First-principles data

Task: estimate the PBEsol+U+SOC result for tetragonal CaMg2Ag4 (space group I4/mmm) (remark: doubtful).
Answer: density of states within about 0.2 eV of the Fermi level 0.344 states/eV per atom